Relaxed structures from a DFT study of Ag at the coincidence interface of Ru(0001) with Si-terminated 3C-SiC(111)

They can include metastable forms and reference structures, such as a clean host or a free molecule. Learned potentials proposed many of the starting structures, and made any amorphous part.

A periodic cell (AgC36Ru83Si36), relaxed in r2SCAN with the first 30 atoms held:
156
Lattice="8.1126 4.6838 0 -8.1126 4.6838 0 0 0 25.0647" pbc="T T T"
Si 0.049 0.054 21.236
Si -2.673 1.611 21.236
Si 2.736 1.611 21.236
Si -5.365 3.158 21.236
Si 0.044 3.159 21.236
Si 5.453 3.158 21.236
Si -2.655 4.737 21.236
Si 2.754 4.737 21.236
Si 0.032 6.295 21.236
C 0.943 1.608 21.711
C -1.761 6.291 21.711
C 3.647 6.291 21.711
C -1.761 3.169 21.886
C 3.648 3.169 21.886
C -4.466 4.73 21.921
C 0.943 4.73 21.921
C 6.351 4.73 21.921
C 0.943 7.853 21.886
Ru -1.768 1.61 23.75
Ru 0.943 1.608 23.803
Ru -5.817 3.943 23.75
Ru -0.408 3.943 23.75
Ru 5 3.943 23.75
Ru -3.108 3.953 23.75
Ru 2.301 3.953 23.75
Ru -4.472 6.295 23.75
Ru -1.761 6.291 23.803
Ru 0.937 6.294 23.75
Ru 3.647 6.291 23.803
Ru -0.404 8.637 23.75
Ru -3.105 2.399 0.768
Ru -0.421 2.396 0.763
Ru 2.302 2.4 0.767
Ru -7.169 4.721 0.767
Ru -4.467 4.734 0.772
Ru -1.76 4.721 0.764
Ru 0.939 4.733 0.768
Ru 3.649 4.723 0.767
Ru 6.35 4.734 0.772
Ru -3.126 7.08 0.767
Ru -0.401 7.082 0.768
Ru 2.284 7.08 0.767
Ru -1.765 1.614 2.889
Ru 0.94 1.615 2.905
Ru -5.82 3.957 2.892
Ru -3.116 3.958 2.89
Ru -0.411 3.956 2.909
Ru 2.292 3.959 2.888
Ru 4.998 3.956 2.893
Ru -4.47 6.298 2.892
Ru -1.763 6.297 2.904
Ru 0.94 6.297 2.89
Ru 3.647 6.3 2.906
Ru -0.412 8.641 2.892
Ru -3.115 2.401 5.046
Ru -0.417 2.4 5.03
Ru 2.292 2.4 5.043
Ru -7.175 4.736 5.032
Ru -4.473 4.742 5.05
Ru -1.769 4.737 5.032
Ru 0.937 4.742 5.047
Ru 3.643 4.739 5.031
Ru 6.345 4.739 5.049
Ru -3.122 7.087 5.032
Ru -0.412 7.085 5.044
Ru 2.289 7.088 5.03
Ru -1.761 1.628 7.173
Ru 0.935 1.623 7.175
Ru -5.832 3.972 7.183
Ru -3.121 3.963 7.177
Ru -0.421 3.967 7.184
Ru 2.293 3.956 7.165
Ru 4.987 3.967 7.182
Ru -4.473 6.319 7.186
Ru -1.77 6.307 7.173
Ru 0.944 6.316 7.168
Ru 3.646 6.309 7.185
Ru -0.413 8.637 7.188
Ru 0.945 4.758 9.245
Ru -3.113 2.405 9.305
Ru -0.402 2.397 9.262
Ru 2.254 2.401 9.314
Ru 6.344 4.746 9.27
Ru -7.185 4.771 9.306
Ru -4.48 4.759 9.274
Ru -1.779 4.76 9.276
Ru 3.633 4.761 9.284
Ru -3.106 7.092 9.302
Ru -0.426 7.064 9.311
Ru 2.304 7.096 9.287
Ru -5.802 3.935 11.346
Ru 5.004 3.949 11.339
Ru 2.347 4.019 11.347
Ru -4.509 6.313 11.349
Ru -1.816 1.571 11.352
Ru -3.166 4.011 11.351
Ru 0.927 6.341 11.355
Ru -0.408 8.687 11.35
Ag -0.417 3.96 11.522
Ru 3.649 6.327 11.487
Ru -1.8 6.362 11.505
Ru 0.961 1.586 11.597
Si -2.605 1.58 13.656
Si -5.388 3.211 13.659
Si 5.426 3.211 13.658
Si -2.697 4.674 13.657
Si 2.722 4.668 13.654
Si -5.289 6.271 13.666
Si 0.11 6.282 13.658
Si 0.01 9.337 13.667
Si 0.047 3.155 13.765
C 0.962 1.568 14.228
C -1.754 6.278 14.201
C 3.65 6.278 14.209
C -1.753 3.151 14.355
C 3.653 3.158 14.364
C -4.459 4.714 14.379
C 0.946 4.707 14.37
C 6.353 4.715 14.374
C 0.951 7.837 14.371
Si 0.954 1.586 16.191
Si -1.76 3.157 16.228
Si 3.653 3.158 16.226
Si -4.459 4.719 16.234
Si 0.947 4.719 16.235
Si 6.354 4.717 16.231
Si -1.758 6.283 16.165
Si 3.651 6.28 16.167
Si 0.948 7.84 16.23
C -0.841 1.597 16.826
C -3.565 3.144 16.827
C 1.843 3.144 16.828
C -6.268 4.726 16.836
C -0.865 4.732 16.824
C 4.544 4.732 16.827
C -3.545 6.283 16.827
C 1.863 6.28 16.827
C -0.862 7.829 16.827
Si -0.848 1.602 18.721
Si -3.565 3.153 18.72
Si 1.843 3.153 18.721
Si -6.27 4.73 18.725
Si -0.864 4.733 18.719
Si 4.545 4.732 18.719
Si -3.55 6.286 18.719
Si 1.857 6.284 18.72
Si -0.862 7.837 18.719
C 0.032 0.025 19.335
C -2.641 1.599 19.335
C 2.768 1.599 19.336
C -5.371 3.179 19.335
C 0.036 3.181 19.334
C 5.445 3.181 19.334
C -2.672 4.71 19.334
C 2.737 4.709 19.335
C 0.062 6.283 19.334

A periodic cell (AgC36Ru83Si36), relaxed in r2SCAN with the first 30 atoms held:
156
Lattice="8.1126 4.6838 0 -8.1126 4.6838 0 0 0 25.0647" pbc="T T T"
Si 0.049 0.054 21.236
Si -2.673 1.611 21.236
Si 2.736 1.611 21.236
Si -5.365 3.158 21.236
Si 0.044 3.159 21.236
Si 5.453 3.158 21.236
Si -2.655 4.737 21.236
Si 2.754 4.737 21.236
Si 0.032 6.295 21.236
C 0.943 1.608 21.711
C -1.761 6.291 21.711
C 3.647 6.291 21.711
C -1.761 3.169 21.886
C 3.648 3.169 21.886
C -4.466 4.73 21.921
C 0.943 4.73 21.921
C 6.351 4.73 21.921
C 0.943 7.853 21.886
Ru -1.768 1.61 23.75
Ru 0.943 1.608 23.803
Ru -5.817 3.943 23.75
Ru -0.408 3.943 23.75
Ru 5 3.943 23.75
Ru -3.108 3.953 23.75
Ru 2.301 3.953 23.75
Ru -4.472 6.295 23.75
Ru -1.761 6.291 23.803
Ru 0.937 6.294 23.75
Ru 3.647 6.291 23.803
Ru -0.404 8.637 23.75
Ru -3.105 2.396 0.764
Ru -0.418 2.392 0.762
Ru 2.303 2.396 0.761
Ru -7.167 4.721 0.762
Ru -4.465 4.732 0.771
Ru -1.758 4.72 0.764
Ru 0.944 4.731 0.771
Ru 3.65 4.721 0.764
Ru 6.353 4.732 0.772
Ru -3.123 7.077 0.764
Ru -0.4 7.08 0.763
Ru 2.286 7.076 0.764
Ru -1.76 1.608 2.884
Ru 0.944 1.609 2.915
Ru -0.407 3.949 2.887
Ru -5.817 3.951 2.884
Ru -3.113 3.954 2.885
Ru 2.295 3.952 2.883
Ru 5.002 3.95 2.887
Ru -4.467 6.293 2.886
Ru -1.76 6.293 2.9
Ru 0.942 6.291 2.885
Ru 3.648 6.293 2.901
Ru -0.408 8.638 2.885
Ru -3.112 2.392 5.024
Ru -0.414 2.395 5.024
Ru 2.301 2.392 5.025
Ru -7.171 4.725 5.025
Ru -4.465 4.732 5.046
Ru -1.764 4.73 5.023
Ru 0.943 4.732 5.047
Ru 3.649 4.73 5.025
Ru 6.352 4.732 5.047
Ru -3.112 7.078 5.023
Ru -0.406 7.072 5.022
Ru 2.293 7.074 5.024
Ru -1.758 1.613 7.159
Ru 0.944 1.61 7.16
Ru -3.12 3.947 7.175
Ru 2.297 3.949 7.159
Ru -5.817 3.953 7.159
Ru -0.416 3.961 7.165
Ru 5.002 3.962 7.176
Ru -4.453 6.299 7.165
Ru -1.76 6.294 7.175
Ru 0.952 6.291 7.175
Ru 3.648 6.294 7.175
Ru -0.41 8.624 7.165
Ru -0.398 2.4 9.235
Ru 2.296 2.379 9.234
Ru -7.179 4.738 9.234
Ru -3.121 2.392 9.278
Ru -4.478 4.747 9.289
Ru -1.779 4.741 9.28
Ru 0.941 4.715 9.289
Ru 3.653 4.739 9.279
Ru 6.372 4.74 9.289
Ru -3.095 7.088 9.28
Ru -0.407 7.054 9.279
Ru 2.299 7.069 9.279
Ru -1.837 1.624 11.349
Ru -5.79 3.88 11.349
Ru 2.347 4.011 11.348
Ru 5.028 3.927 11.355
Ru -3.104 3.989 11.355
Ru -0.414 3.955 11.373
Ru -4.459 6.299 11.373
Ru -1.761 6.294 11.448
Ru 0.908 6.284 11.355
Ru 3.647 6.294 11.418
Ru -0.408 8.629 11.372
Ag 0.944 1.61 11.573
Si -2.611 1.602 13.674
Si -5.393 3.214 13.674
Si 0.012 3.213 13.697
Si 5.425 3.216 13.673
Si -8.099 4.681 13.696
Si -2.696 4.682 13.673
Si 2.715 4.683 13.674
Si -5.315 6.289 13.697
Si 0.095 6.284 13.672
C -1.763 6.289 14.221
C 3.645 6.289 14.224
C 0.941 1.605 14.285
C -1.768 3.168 14.376
C 3.649 3.17 14.375
C -4.467 4.725 14.381
C 0.944 4.729 14.381
C 6.347 4.729 14.381
C 0.943 7.845 14.375
Si 0.942 1.606 16.2
Si -1.764 3.166 16.239
Si 3.646 3.169 16.238
Si -4.468 4.726 16.241
Si 0.944 4.728 16.241
Si 6.349 4.731 16.241
Si -1.763 6.29 16.177
Si 3.646 6.29 16.178
Si 0.943 7.85 16.238
C -0.852 1.607 16.846
C -3.572 3.154 16.838
C 1.84 3.159 16.846
C -6.275 4.736 16.846
C -0.869 4.74 16.834
C 4.539 4.741 16.837
C -3.552 6.29 16.834
C 1.858 6.29 16.838
C -0.867 7.839 16.834
Si -0.853 1.608 18.727
Si -3.57 3.159 18.725
Si 1.841 3.162 18.728
Si -6.273 4.735 18.728
Si -0.866 4.738 18.723
Si 4.542 4.738 18.725
Si -3.555 6.291 18.723
Si 1.854 6.291 18.725
Si -0.865 7.843 18.723
C 0.029 0.03 19.341
C -2.646 1.605 19.343
C 2.765 1.604 19.341
C -5.374 3.184 19.343
C 0.034 3.186 19.341
C 5.442 3.185 19.339
C -2.675 4.714 19.339
C 2.734 4.715 19.343
C 0.06 6.288 19.339

A periodic cell (AgC36Ru83Si36), relaxed in r2SCAN with the first 30 atoms held:
156
Lattice="8.1126 4.6838 0 -8.1126 4.6838 0 0 0 25.0647" pbc="T T T"
Si 0.049 0.054 21.236
Si -2.673 1.611 21.236
Si 2.736 1.611 21.236
Si -5.365 3.158 21.236
Si 0.044 3.159 21.236
Si 5.453 3.158 21.236
Si -2.655 4.737 21.236
Si 2.754 4.737 21.236
Si 0.032 6.295 21.236
C 0.943 1.608 21.711
C -1.761 6.291 21.711
C 3.647 6.291 21.711
C -1.761 3.169 21.886
C 3.648 3.169 21.886
C -4.466 4.73 21.921
C 0.943 4.73 21.921
C 6.351 4.73 21.921
C 0.943 7.853 21.886
Ru -1.768 1.61 23.75
Ru 0.943 1.608 23.803
Ru -5.817 3.943 23.75
Ru -0.408 3.943 23.75
Ru 5 3.943 23.75
Ru -3.108 3.953 23.75
Ru 2.301 3.953 23.75
Ru -4.472 6.295 23.75
Ru -1.761 6.291 23.803
Ru 0.937 6.294 23.75
Ru 3.647 6.291 23.803
Ru -0.404 8.637 23.75
Ru -3.103 2.398 0.764
Ru -0.418 2.395 0.769
Ru 2.305 2.398 0.762
Ru -7.165 4.722 0.763
Ru -4.462 4.733 0.773
Ru -1.757 4.722 0.765
Ru 0.945 4.732 0.769
Ru 3.65 4.721 0.768
Ru 6.355 4.734 0.769
Ru -3.122 7.079 0.768
Ru -0.398 7.084 0.767
Ru 2.287 7.079 0.769
Ru -1.76 1.612 2.894
Ru 0.947 1.613 2.91
Ru -5.814 3.955 2.892
Ru -3.11 3.957 2.899
Ru -0.406 3.956 2.894
Ru 2.296 3.956 2.899
Ru 5.002 3.954 2.892
Ru -4.463 6.297 2.891
Ru -1.758 6.298 2.906
Ru 0.944 6.298 2.891
Ru 3.649 6.298 2.905
Ru -0.406 8.643 2.899
Ru -3.112 2.398 5.033
Ru -0.404 2.4 5.044
Ru 2.311 2.398 5.03
Ru -7.162 4.729 5.031
Ru -1.762 4.743 5.033
Ru 0.951 4.747 5.045
Ru 3.648 4.734 5.035
Ru 6.353 4.735 5.044
Ru -3.11 7.084 5.033
Ru -0.401 7.086 5.036
Ru 2.299 7.084 5.033
Ru -4.459 4.738 5.06
Ru -1.764 1.613 7.127
Ru 0.964 1.613 7.128
Ru -0.405 3.983 7.128
Ru -3.1 3.948 7.189
Ru -5.814 3.959 7.177
Ru 2.297 3.953 7.187
Ru 5.001 3.966 7.182
Ru -4.445 6.31 7.175
Ru -1.755 6.311 7.181
Ru 0.956 6.312 7.181
Ru 3.65 6.303 7.184
Ru -0.404 8.647 7.193
Ru -3.136 2.39 9.321
Ag -0.362 2.39 9.328
Ru 2.331 2.378 9.299
Ru -7.145 4.736 9.306
Ru -4.459 4.748 9.285
Ru 6.341 4.726 9.31
Ru -1.776 4.782 9.31
Ru 0.961 4.77 9.302
Ru 3.651 4.753 9.302
Ru -3.093 7.091 9.309
Ru -0.406 7.072 9.31
Ru 2.314 7.091 9.307
Ru -3.103 4.005 11.348
Ru -0.384 8.675 11.349
Ru -1.784 1.623 11.427
Ru -5.78 3.944 11.368
Ru 5.028 3.946 11.371
Ru -0.387 3.993 11.405
Ru 2.32 3.991 11.351
Ru -4.477 6.297 11.359
Ru 0.922 6.3 11.37
Ru -1.745 6.299 11.503
Ru 3.655 6.296 11.482
Ru 1.002 1.591 11.771
Si -2.629 1.578 13.68
Si -5.401 3.203 13.667
Si 0.006 3.213 13.684
Si 5.417 3.203 13.669
Si -2.7 4.667 13.659
Si 2.702 4.667 13.664
Si -5.306 6.275 13.679
Si 0.09 6.265 13.669
Si -0.006 9.341 13.672
C 0.933 1.594 14.211
C -1.77 6.276 14.216
C 3.633 6.275 14.218
C -1.773 3.15 14.363
C 3.641 3.157 14.367
C -4.472 4.714 14.373
C 0.937 4.716 14.384
C 6.339 4.714 14.38
C 0.935 7.836 14.365
Si 0.938 1.597 16.173
Si -1.767 3.158 16.23
Si 3.643 3.159 16.231
Si -4.47 4.72 16.232
Si 0.938 4.72 16.238
Si 6.345 4.718 16.238
Si -1.767 6.282 16.172
Si 3.64 6.281 16.175
Si 0.937 7.841 16.229
C -0.849 1.599 16.827
C -3.575 3.147 16.829
C 1.833 3.145 16.828
C -6.282 4.733 16.826
C -0.874 4.731 16.829
C 4.535 4.732 16.831
C -3.555 6.283 16.829
C 1.853 6.283 16.832
C -0.871 7.83 16.831
Si -0.852 1.603 18.72
Si -3.571 3.155 18.72
Si 1.837 3.153 18.721
Si -6.277 4.734 18.72
Si -0.869 4.733 18.721
Si 4.54 4.733 18.722
Si -3.557 6.287 18.72
Si 1.851 6.287 18.722
Si -0.867 7.838 18.721
C 0.028 0.027 19.336
C -2.646 1.601 19.334
C 2.762 1.6 19.335
C -5.377 3.182 19.335
C 0.032 3.182 19.335
C 5.44 3.182 19.336
C -2.677 4.71 19.336
C 2.731 4.71 19.336
C 0.058 6.284 19.336

A periodic cell (AgC36Ru83Si36), relaxed in r2SCAN with the first 30 atoms held:
156
Lattice="8.1126 4.6838 0 -8.1126 4.6838 0 0 0 25.0647" pbc="T T T"
Si 0.049 0.054 21.236
Si -2.673 1.611 21.236
Si 2.736 1.611 21.236
Si -5.365 3.158 21.236
Si 0.044 3.159 21.236
Si 5.453 3.158 21.236
Si -2.655 4.737 21.236
Si 2.754 4.737 21.236
Si 0.032 6.295 21.236
C 0.943 1.608 21.711
C -1.761 6.291 21.711
C 3.647 6.291 21.711
C -1.761 3.169 21.886
C 3.648 3.169 21.886
C -4.466 4.73 21.921
C 0.943 4.73 21.921
C 6.351 4.73 21.921
C 0.943 7.853 21.886
Ru -1.768 1.61 23.75
Ru 0.943 1.608 23.803
Ru -5.817 3.943 23.75
Ru -0.408 3.943 23.75
Ru 5 3.943 23.75
Ru -3.108 3.953 23.75
Ru 2.301 3.953 23.75
Ru -4.472 6.295 23.75
Ru -1.761 6.291 23.803
Ru 0.937 6.294 23.75
Ru 3.647 6.291 23.803
Ru -0.404 8.637 23.75
Ru -3.105 2.396 0.761
Ru -0.419 2.393 0.766
Ru 2.304 2.395 0.762
Ru -7.166 4.721 0.762
Ru -4.465 4.731 0.775
Ru -1.759 4.72 0.763
Ru 0.943 4.731 0.772
Ru 3.65 4.72 0.767
Ru 6.352 4.731 0.773
Ru -3.123 7.075 0.762
Ru -0.4 7.08 0.766
Ru 2.286 7.077 0.763
Ru -1.761 1.608 2.888
Ru 0.944 1.607 2.91
Ru -5.818 3.948 2.893
Ru -0.407 3.949 2.89
Ru 5 3.95 2.889
Ru -3.111 3.951 2.891
Ru 2.295 3.953 2.889
Ru -4.466 6.294 2.892
Ru -1.762 6.291 2.911
Ru 0.942 6.29 2.889
Ru 3.647 6.293 2.911
Ru -0.41 8.635 2.888
Ru -3.107 2.381 5.024
Ru -0.409 2.39 5.036
Ru 2.293 2.398 5.027
Ru -7.181 4.729 5.024
Ru -1.752 4.729 5.028
Ru 0.943 4.731 5.047
Ru 3.646 4.73 5.036
Ru 6.351 4.731 5.045
Ru -3.109 7.083 5.025
Ru -0.408 7.073 5.035
Ru 2.288 7.066 5.027
Ru -4.466 4.731 5.052
Ru -5.85 3.939 7.11
Ru -3.086 3.927 7.109
Ru -4.458 6.328 7.11
Ru -1.75 1.609 7.173
Ru 0.948 1.608 7.19
Ru 2.293 3.945 7.18
Ru -0.411 3.956 7.182
Ru 4.995 3.961 7.174
Ru -1.765 6.288 7.189
Ru 0.949 6.294 7.181
Ru 3.645 6.297 7.19
Ru -0.414 8.624 7.173
Ag -4.464 4.733 9.224
Ru -3.099 2.352 9.305
Ru -0.406 2.395 9.31
Ru 2.279 2.401 9.316
Ru -7.21 4.737 9.306
Ru -1.744 4.738 9.318
Ru 0.944 4.733 9.294
Ru 3.641 4.731 9.309
Ru 6.353 4.732 9.29
Ru -3.087 7.106 9.306
Ru -0.407 7.068 9.309
Ru 2.293 7.055 9.318
Ru -1.808 1.602 11.368
Ru -5.763 3.928 11.394
Ru -0.384 3.927 11.372
Ru 5.031 3.916 11.368
Ru -3.118 4.006 11.393
Ru 2.305 3.983 11.373
Ru -4.514 6.264 11.392
Ru 0.909 6.286 11.373
Ru -0.393 8.678 11.369
Ru 0.93 1.615 11.481
Ru -1.749 6.301 11.482
Ru 3.649 6.278 11.481
Si -2.606 1.604 13.677
Si 2.806 1.621 13.676
Si -5.411 3.214 13.676
Si 0.019 3.219 13.677
Si 5.421 3.219 13.677
Si -8.103 4.68 13.677
Si -2.682 4.669 13.676
Si 2.711 4.685 13.677
Si 0.096 6.283 13.677
C 0.946 1.607 14.213
C -1.764 6.287 14.213
C 3.643 6.294 14.213
C -1.756 3.163 14.379
C 3.647 3.176 14.379
C -4.466 4.729 14.369
C 0.942 4.729 14.385
C 6.35 4.729 14.383
C 0.934 7.849 14.379
Si 0.943 1.606 16.176
Si -1.759 3.166 16.236
Si 3.646 3.172 16.236
Si -4.466 4.729 16.232
Si 0.942 4.729 16.24
Si 6.35 4.729 16.239
Si -1.763 6.29 16.175
Si 3.646 6.292 16.176
Si 0.939 7.85 16.236
C -0.845 1.606 16.835
C -3.57 3.156 16.831
C 1.837 3.155 16.835
C -6.277 4.74 16.831
C -0.869 4.742 16.834
C 4.54 4.744 16.835
C -3.552 6.292 16.831
C 1.858 6.292 16.834
C -0.869 7.838 16.835
Si -0.849 1.607 18.723
Si -3.569 3.16 18.721
Si 1.839 3.159 18.723
Si -6.274 4.738 18.722
Si -0.866 4.739 18.723
Si 4.543 4.739 18.723
Si -3.555 6.291 18.721
Si 1.855 6.292 18.723
Si -0.866 7.843 18.723
C 0.03 0.03 19.338
C -2.644 1.606 19.338
C 2.764 1.605 19.338
C -5.374 3.186 19.337
C 0.034 3.186 19.338
C 5.441 3.186 19.338
C -2.675 4.715 19.338
C 2.734 4.714 19.338
C 0.06 6.289 19.338

A slab (AgC36Ru84Si36, net moment 7.7 μB), relaxed in r2SCAN with the first 30 atoms held:
157
Lattice="8.1126 4.6838 0 -8.1126 4.6838 0 0 0 35.72" pbc="T T F"
Si 0.049 0.054 14.022
Si -2.673 1.611 14.022
Si 2.736 1.611 14.022
Si -5.365 3.158 14.022
Si 0.044 3.159 14.022
Si 5.453 3.158 14.022
Si -2.655 4.737 14.022
Si 2.754 4.737 14.022
Si 0.032 6.295 14.022
C 0.943 1.608 14.496
C -1.761 6.291 14.496
C 3.647 6.291 14.496
C -1.761 3.169 14.671
C 3.648 3.169 14.671
C -4.466 4.73 14.707
C 0.943 4.73 14.707
C 6.351 4.73 14.707
C 0.943 7.853 14.671
Ru -1.768 1.61 16.535
Ru -5.817 3.943 16.535
Ru -0.408 3.943 16.535
Ru 5 3.943 16.535
Ru -3.108 3.953 16.535
Ru 2.301 3.953 16.535
Ru -4.472 6.295 16.535
Ru 0.937 6.294 16.535
Ru -0.404 8.637 16.535
Ru 0.943 1.608 16.589
Ru -1.761 6.291 16.589
Ru 3.647 6.291 16.589
Ag -0.86 4.726 4.512
Si 0.034 0.045 6.481
Si -2.657 1.615 6.519
Si 2.751 1.613 6.481
Si -5.363 3.163 6.481
Si 0.015 3.216 6.466
Si 5.454 3.162 6.519
Si -2.609 4.729 6.466
Si 2.737 4.729 6.519
Si 0.016 6.245 6.467
C 0.933 1.625 7.041
C -4.445 4.73 7.047
C 0.933 7.835 7.046
C -1.765 3.161 7.139
C 3.647 3.168 7.094
C 0.952 4.73 7.139
C 6.352 4.73 7.095
C -1.765 6.299 7.133
C 3.647 6.291 7.088
Si 0.939 1.615 8.968
Si -1.762 3.167 9.018
Si 3.646 3.167 9.001
Si -4.457 4.73 8.975
Si 0.945 4.73 9.018
Si 6.354 4.73 9.002
Si -1.762 6.293 9.011
Si 3.646 6.293 8.995
Si 0.939 7.845 8.974
C -0.851 1.606 9.61
C -3.569 3.167 9.609
C 1.843 3.16 9.609
C -6.27 4.733 9.572
C -0.862 4.733 9.624
C 4.546 4.733 9.606
C -3.564 6.289 9.609
C 1.849 6.296 9.609
C -0.857 7.851 9.61
Si -0.853 1.607 11.507
Si -3.568 3.168 11.507
Si 1.843 3.162 11.507
Si -6.27 4.733 11.491
Si -0.862 4.733 11.513
Si 4.547 4.733 11.506
Si -3.563 6.289 11.507
Si 1.848 6.295 11.507
Si -0.858 7.851 11.507
C 0.035 0.034 12.113
C -2.646 1.606 12.113
C 2.76 1.603 12.113
C -5.374 3.186 12.113
C 0.036 3.183 12.118
C 5.445 3.183 12.113
C -2.674 4.717 12.118
C 2.736 4.718 12.113
C 0.058 6.29 12.118
Ru -3.102 2.397 18.617
Ru -0.418 2.394 18.617
Ru 2.306 2.397 18.617
Ru -7.165 4.72 18.618
Ru -4.463 4.732 18.62
Ru -1.757 4.72 18.618
Ru 0.945 4.732 18.62
Ru 3.652 4.72 18.618
Ru 6.353 4.732 18.62
Ru -3.122 7.078 18.617
Ru -0.398 7.081 18.617
Ru 2.286 7.078 18.617
Ru -1.757 1.61 20.745
Ru -5.815 3.952 20.746
Ru -3.11 3.952 20.745
Ru -0.406 3.952 20.746
Ru 2.299 3.952 20.745
Ru 5.002 3.952 20.746
Ru -4.461 6.294 20.745
Ru 0.947 6.294 20.745
Ru -0.405 8.636 20.745
Ru 0.946 1.61 20.759
Ru -1.758 6.294 20.759
Ru 3.65 6.294 20.759
Ru -3.105 2.393 22.889
Ru -0.407 2.394 22.889
Ru 2.304 2.393 22.889
Ru -7.165 4.73 22.889
Ru -4.46 4.734 22.895
Ru -1.756 4.73 22.889
Ru 0.948 4.734 22.895
Ru 3.652 4.73 22.889
Ru 6.357 4.734 22.895
Ru -3.111 7.077 22.889
Ru -0.401 7.077 22.889
Ru 2.297 7.077 22.889
Ru -1.754 1.613 25.026
Ru 0.95 1.612 25.025
Ru -5.81 3.954 25.027
Ru -3.105 3.954 25.026
Ru -0.402 3.954 25.027
Ru 2.303 3.954 25.026
Ru 5.006 3.954 25.027
Ru -4.458 6.297 25.026
Ru -1.754 6.296 25.025
Ru 0.95 6.297 25.026
Ru 3.654 6.296 25.025
Ru -0.401 8.638 25.026
Ru -3.103 2.394 27.162
Ru -0.398 2.395 27.162
Ru 2.305 2.394 27.162
Ru -7.159 4.737 27.163
Ru -4.454 4.737 27.165
Ru -1.751 4.737 27.163
Ru 0.954 4.737 27.165
Ru 3.658 4.737 27.163
Ru 6.362 4.737 27.165
Ru -3.103 7.079 27.162
Ru -0.399 7.078 27.162
Ru 2.306 7.079 27.162
Ru -1.75 1.615 29.208
Ru 0.954 1.614 29.21
Ru -5.807 3.956 29.208
Ru -3.101 3.955 29.208
Ru -0.398 3.957 29.208
Ru 2.307 3.955 29.208
Ru 5.01 3.956 29.208
Ru -4.454 6.299 29.208
Ru -1.75 6.298 29.21
Ru 0.955 6.299 29.208
Ru 3.658 6.298 29.21
Ru -0.397 8.639 29.208
